| Compound | Theory | Remark | Theoretical first layer's gap [eV] |
|---|---|---|---|
| Si0.8125Ge0.1875/Si0.0625Ge0.90625Sn0.03125 heterostructure, coherently strained to (110)-oriented Si | HSE06 with spin–orbit coupling | a layer has next to no gap | 0.955 |